DFT results

According to RPBE, P diffusion along the (21-31) twin boundary in hcp Ru (remark: the same calculation in r2SCAN missed its lab check) has an E_m^[-12-1-3] (P interstitial/interstitialcy) of 1.38 eV and a migration barrier of the P interstitial or interstitialcy (in the plane, perpendicular to [-12-1-3]) of 2.04 eV.